crystal & symmetry & theory & bulk modulus [GPa] \\
\hline
rhombohedral NbW₉ & #166 & r2SCAN meta-GGA & 304 \\